{"compound": "a-SiCN:H with 39 at.% H (modeled as Si36N22C28H54)", "system": "reaction Si-N + HBr → Si-Br + H-N of one molecule with one Si-N bond, at one 1.79 Å bond picked for a low product, with the attacked Si bonded to 4 N, and the leaving N to 3 Si at angles of 112° and 127° to the bond, with the molecule beside it, before it reacts", "method": "r²SCAN+rVV10", "remark": "the glass is a bond-switching model", "Bader effective charge of the Si being attacked [e]": 3.09, "Bader effective charge of the departing N atom [e]": -2.32, "Bader charge on the Br atom of the molecule [e]": -0.13, "Bader effective charge of the H atom that undergoes transfer [e]": 0.14}
{"compound": "Si27C18O45H54 supercell representing low-k OSG (SiCOH) with 2 terminal methyls per 3 Si", "system": "reaction Si-O + HF → Si-F + H-O of one molecule with one Si-O bond, TS structure for a 1.61 Å scissile bond chosen as representative, where the attacked silicon has 4 O ligands and the leaving oxygen binds 2 Si at 145° to the bond", "method": "r²SCAN+rVV10", "remark": "the glass is a bond-switching model; the highest of 2 saddles", "Bader effective charge of the Si being attacked [e]": 3.28, "Bader effective charge of the departing O atom [e]": -1.56, "Bader charge on the F atom of the molecule [e]": -0.82, "Bader effective charge of the H atom that undergoes transfer [e]": 0.69}